## Heusler Cu2TiAl, r2SCAN structure
HSE06 + Boltzmann transport with a constant mean free path results
remark: the same calculation in r2SCAN missed its lab check
apparent carrier density from the size of the mean Hall coefficient at 295 K: 3.33 ×10²² cm⁻³
Hall mobility at 295 K per nm of mean free path: 1.63 cm²/(V s)

## hexagonal PbTaS2 in P6_3/mmc, No. 194, r2SCAN structure
r²SCAN + spin-orbit coupling + Boltzmann transport with a constant mean free path results
remark: the same calculation in r2SCAN missed its lab check; may not be converged; so anisotropic that a polycrystal's value can lie far from the mean
apparent carrier density from the size of the mean Hall coefficient at 295 K: 1.11 ×10²² cm⁻³
Hall mobility at 295 K per nm of mean free path: 2.66 cm²/(V s)

## Nb3AsTe3 in P63/m, r2SCAN structure
PBEsol + Boltzmann transport with a constant mean free path results
remark: the same calculation in r2SCAN missed its lab check; so anisotropic that a polycrystal's value can lie far from the mean
apparent carrier density from the size of the mean Hall coefficient at 295 K: 0.359 ×10²² cm⁻³
Hall mobility at 295 K per nm of mean free path: 3.62 cm²/(V s)

## δ-NbNi3, r2SCAN structure, axes a < c < b
LAK + Boltzmann transport with a constant mean free path results
remark: the same calculation in r2SCAN missed its lab check; so anisotropic that a polycrystal's value can lie far from the mean
apparent carrier density from the size of the mean Hall coefficient at 295 K: 3.33 ×10²² cm⁻³
Hall mobility at 295 K per nm of mean free path: 1.37 cm²/(V s)

## trigonal Cu2Al3 in P-3m1, No. 164, r2SCAN structure
LAK + Boltzmann transport with a constant mean free path results
remark: the same calculation in r2SCAN missed its lab check
apparent carrier density from the size of the mean Hall coefficient at 295 K: 2.17 ×10²² cm⁻³
Hall mobility at 295 K per nm of mean free path: 2.05 cm²/(V s)

## NbPtGe in Pnma, r2SCAN structure, axes b < a < c
LAK + Boltzmann transport with a constant mean free path results
remark: the same calculation in r2SCAN missed its lab check
apparent carrier density from the size of the mean Hall coefficient at 295 K: 1.57 ×10²² cm⁻³
Hall mobility at 295 K per nm of mean free path: 1.94 cm²/(V s)

## tetragonal YNiB4 in I4/mmm, No. 139, r2SCAN structure
LAK + Boltzmann transport with a constant mean free path results
remark: the same calculation in r2SCAN missed its lab check
apparent carrier density from the size of the mean Hall coefficient at 295 K: 1.39 ×10²² cm⁻³
Hall mobility at 295 K per nm of mean free path: 1.97 cm²/(V s)

## tetragonal Hf2Ni in I4/mcm, No. 140, r2SCAN structure
HSE06 + Boltzmann transport with a constant mean free path results
remark: the same calculation in r2SCAN missed its lab check
apparent carrier density from the size of the mean Hall coefficient at 295 K: 1.02 ×10²² cm⁻³
Hall mobility at 295 K per nm of mean free path: 1.87 cm²/(V s)

## cubic Ni2Zn3Si in Fd-3m, No. 227, r2SCAN structure
HSE06 + Boltzmann transport with a constant mean free path results
remark: the same calculation in r2SCAN missed its lab check
apparent carrier density from the size of the mean Hall coefficient at 295 K: 3.26 ×10²² cm⁻³
Hall mobility at 295 K per nm of mean free path: 1.47 cm²/(V s)

## orthorhombic LuNiGa2 in Cmcm, No. 63, r2SCAN structure, axes a < c < b
LAK + Boltzmann transport with a constant mean free path results
remark: the same calculation in r2SCAN missed its lab check
apparent carrier density from the size of the mean Hall coefficient at 295 K: 1.69 ×10²² cm⁻³
Hall mobility at 295 K per nm of mean free path: 2.25 cm²/(V s)

## CoSn-type RhPb, r2SCAN structure
LAK + Boltzmann transport with a constant mean free path results
remark: the same calculation in r2SCAN missed its lab check; so anisotropic that a polycrystal's value can lie far from the mean
apparent carrier density from the size of the mean Hall coefficient at 295 K: 0.775 ×10²² cm⁻³
Hall mobility at 295 K per nm of mean free path: 5.20 cm²/(V s)

## Li3Au in Fm-3m, r2SCAN structure
r²SCAN + spin-orbit coupling + Boltzmann transport with a constant mean free path results
remark: the same calculation in r2SCAN missed its lab check; the lattice has imaginary phonons at 295 K in one or more functionals; the mean Hall coefficient's sign depends on the scattering that is assumed
apparent carrier density from the size of the mean Hall coefficient at 295 K: 14.7 ×10²² cm⁻³
Hall mobility at 295 K per nm of mean free path: 0.328 cm²/(V s)

## FeB-type HfSi in Pnma, No. 62, r2SCAN structure, axes b < c < a
LAK + Boltzmann transport with a constant mean free path results
remark: the same calculation in r2SCAN missed its lab check
apparent carrier density from the size of the mean Hall coefficient at 295 K: 0.538 ×10²² cm⁻³
Hall mobility at 295 K per nm of mean free path: 3.62 cm²/(V s)

## tetragonal Ta2Co in I4/mcm, No. 140, r2SCAN structure
r²SCAN + Boltzmann transport with a constant mean free path results
remark: this method missed its lab check; the bands' parts of the mean Hall coefficient nearly cancel, so unequal scattering could change even its sign
apparent carrier density from the size of the mean Hall coefficient at 295 K: 14.6 ×10²² cm⁻³
Hall mobility at 295 K per nm of mean free path: 0.345 cm²/(V s)

## D022 NbPd3 in I4/mmm, r2SCAN structure
r²SCAN + Boltzmann transport with a constant mean free path results
remark: this method missed its lab check; the bands' parts of the mean Hall coefficient nearly cancel, so unequal scattering could change even its sign
apparent carrier density from the size of the mean Hall coefficient at 295 K: 15.8 ×10²² cm⁻³
Hall mobility at 295 K per nm of mean free path: 0.296 cm²/(V s)

## LaPdSn2 in Cmcm, r2SCAN structure, axes a < c < b
r²SCAN + Boltzmann transport with a constant mean free path results
remark: this method missed its lab check; so anisotropic that a polycrystal's value can lie far from the mean
apparent carrier density from the size of the mean Hall coefficient at 295 K: 2.07 ×10²² cm⁻³
Hall mobility at 295 K per nm of mean free path: 1.57 cm²/(V s)

## MgPd5P in P4/mmm, r2SCAN structure
LAK + Boltzmann transport with a constant mean free path results
remark: the same calculation in r2SCAN missed its lab check; the mean Hall coefficient's sign depends on the scattering that is assumed
apparent carrier density from the size of the mean Hall coefficient at 295 K: 1.84 ×10²² cm⁻³
Hall mobility at 295 K per nm of mean free path: 1.89 cm²/(V s)

## tetragonal Zr9Pt11 in I4/m, No. 87, r2SCAN structure
r²SCAN + spin-orbit coupling + Boltzmann transport with a constant mean free path results
remark: the same calculation in r2SCAN missed its lab check; the mean Hall coefficient's sign depends on the scattering that is assumed
apparent carrier density from the size of the mean Hall coefficient at 295 K: 4.66 ×10²² cm⁻³
Hall mobility at 295 K per nm of mean free path: 0.476 cm²/(V s)

## orthorhombic HfBi2 in Pnnm, No. 58, r2SCAN structure, axes c < a < b
HSE06 + Boltzmann transport with a constant mean free path results
remark: the same calculation in r2SCAN missed its lab check; without dispersion, so weakly bound layers or chains may lie too far apart; the mean Hall coefficient's sign depends on the scattering that is assumed; so anisotropic that a polycrystal's value can lie far from the mean
apparent carrier density from the size of the mean Hall coefficient at 295 K: 0.257 ×10²² cm⁻³
Hall mobility at 295 K per nm of mean free path: 3.18 cm²/(V s)

## hexagonal Zr5Ir3 in P6_3/mcm, No. 193, r2SCAN structure
LAK + Boltzmann transport with a constant mean free path results
remark: the same calculation in r2SCAN missed its lab check; so anisotropic that a polycrystal's value can lie far from the mean
apparent carrier density from the size of the mean Hall coefficient at 295 K: 1.52 ×10²² cm⁻³
Hall mobility at 295 K per nm of mean free path: 2.17 cm²/(V s)

## hcp Zn in P63/mmc, r2SCAN structure
LAK + Boltzmann transport with a constant mean free path results
remark: the same calculation in r2SCAN missed its lab check
apparent carrier density from the size of the mean Hall coefficient at 295 K: 3.93 ×10²² cm⁻³
Hall mobility at 295 K per nm of mean free path: 1.62 cm²/(V s)

## cubic Ir3Sn7 in Im-3m, No. 229, r2SCAN structure
r²SCAN + spin-orbit coupling + Boltzmann transport with a constant mean free path results
remark: the same calculation in r2SCAN missed its lab check
apparent carrier density from the size of the mean Hall coefficient at 295 K: 0.0731 ×10²² cm⁻³
Hall mobility at 295 K per nm of mean free path: 8.95 cm²/(V s)

## hexagonal YRhSn in P-62m, No. 189, r2SCAN structure
r²SCAN + Boltzmann transport with a constant mean free path results
remark: this method missed its lab check; so anisotropic that a polycrystal's value can lie far from the mean
apparent carrier density from the size of the mean Hall coefficient at 295 K: 1.73 ×10²² cm⁻³
Hall mobility at 295 K per nm of mean free path: 1.78 cm²/(V s)

## AlB2-type LuB2, r2SCAN structure
PBEsol + Boltzmann transport with a constant mean free path results
remark: the same calculation in r2SCAN missed its lab check
apparent carrier density from the size of the mean Hall coefficient at 295 K: 40.1 ×10²² cm⁻³
Hall mobility at 295 K per nm of mean free path: 0.153 cm²/(V s)

## Sr3Tl5 in Cmcm, r2SCAN structure, axes b < a < c
HSE06 + Boltzmann transport with a constant mean free path results
remark: the same calculation in r2SCAN missed its lab check
apparent carrier density from the size of the mean Hall coefficient at 295 K: 2.18 ×10²² cm⁻³
Hall mobility at 295 K per nm of mean free path: 0.951 cm²/(V s)

## NiAs-type IrSn, r2SCAN structure
LAK + Boltzmann transport with a constant mean free path results
remark: the same calculation in r2SCAN missed its lab check
apparent carrier density from the size of the mean Hall coefficient at 295 K: 8.00 ×10²² cm⁻³
Hall mobility at 295 K per nm of mean free path: 0.700 cm²/(V s)

## orthorhombic LiCaSi2 in Pnma, No. 62, r2SCAN structure, axes b < a < c
PBEsol + Boltzmann transport with a constant mean free path results
remark: the same calculation in r2SCAN missed its lab check; so anisotropic that a polycrystal's value can lie far from the mean
apparent carrier density from the size of the mean Hall coefficient at 295 K: 1.05 ×10²² cm⁻³
Hall mobility at 295 K per nm of mean free path: 2.25 cm²/(V s)

## orthorhombic CuTe, r2SCAN structure, axes a < b < c
HSE06 + Boltzmann transport with a constant mean free path results
remark: the same calculation in r2SCAN missed its lab check; without dispersion, so weakly bound layers or chains may lie too far apart; the lattice has imaginary phonons at 295 K in one or more functionals; so anisotropic that a polycrystal's value can lie far from the mean; numerically unsure, as it hardly conducts in one direction
apparent carrier density from the size of the mean Hall coefficient at 295 K: 9.14 ×10²² cm⁻³

## tetragonal CaCu2Ge2 in I4/mmm, No. 139, r2SCAN structure
PBEsol + Boltzmann transport with a constant mean free path results
remark: the same calculation in r2SCAN missed its lab check
apparent carrier density from the size of the mean Hall coefficient at 295 K: 5.95 ×10²² cm⁻³
Hall mobility at 295 K per nm of mean free path: 0.852 cm²/(V s)

## hexagonal CaCu5 in P6/mmm, No. 191, r2SCAN structure
r²SCAN + Boltzmann transport with a constant mean free path results
remark: this method missed its lab check
apparent carrier density from the size of the mean Hall coefficient at 295 K: 4.23 ×10²² cm⁻³
Hall mobility at 295 K per nm of mean free path: 1.52 cm²/(V s)

## SrPd2Si2 in I4/mmm, r2SCAN structure
PBEsol + Boltzmann transport with a constant mean free path results
remark: the same calculation in r2SCAN missed its lab check
apparent carrier density from the size of the mean Hall coefficient at 295 K: 17.3 ×10²² cm⁻³
Hall mobility at 295 K per nm of mean free path: 0.329 cm²/(V s)

## BaAu2 in P6/mmm, r2SCAN structure
LAK + Boltzmann transport with a constant mean free path results
remark: the same calculation in r2SCAN missed its lab check
apparent carrier density from the size of the mean Hall coefficient at 295 K: 0.797 ×10²² cm⁻³
Hall mobility at 295 K per nm of mean free path: 3.04 cm²/(V s)